Simulation summary

When intermetallic Mo2Ru3Ga (P4/mmm, No. 123) is calculated with r2SCAN, the formation energy per atom is -0.08 eV atom⁻¹.
When the palladium tin arsenide Pd6Sn2As (P-62m, No. 189) is calculated with r2SCAN, the formation energy per atom is -0.50 eV atom⁻¹.